[WC] cubic Ti₃Mo (space group Fm3̄m): DOS within ~0.4 eV of EF = 1.785 states/eV per atom, spin polarization near EF = 5.48 %, maximum site-projected spin moment = 0.604 μB
[hybrid DFT (HSE06)] Ba3Pd4Au4 (space group I-42m), neutral N interstitial, 33-atom cell (remark: doubtful: the average over energy may be far from the value at the Fermi level itself, and can even change the other way): DOS within ~0.4 eV of EF = 0.162 states/eV per atom
[HSEsol] tetragonal NiCu₃ (space group I4/mmm), Pd_Ni center, substitution level 1/8: DOS within ~0.4 eV of EF = 0.277 states/eV per atom
[N12] orthorhombic CaY₂Au₂AgIn₃ (space group Imm2): DOS within ~0.4 eV of EF = 0.464 states/eV per atom
[WC] Co3Ni2Cu5 (space group P3m1), Pd substituting for Cu (site 2 of 5), 20% Pd: DOS within ~0.4 eV of EF = 0.796 states/eV per atom, spin polarization near EF = -51.48 %, net magnetic moment of the simulation cell (spin only) = 6.189 μB, maximum site-projected spin moment = 1.761 μB
[DFT (r2SCAN)] tetragonal AuAg₃ (space group I4/mmm), In_Au center, substitution level 1/8: DOS within ~0.4 eV of EF = 0.257 states/eV per atom
[hybrid DFT (HSE06)] monoclinic Co₃Ag₂Cu₃ (space group Cm): DOS within ~0.4 eV of EF = 0.292 states/eV per atom
[r2SCAN+rVV10] rhombohedral Ti₄Ni₃ (space group R3̄), W_Ti center (site 1 of 3), substitution level 1/16: DOS within ~0.4 eV of EF = 1.146 states/eV per atom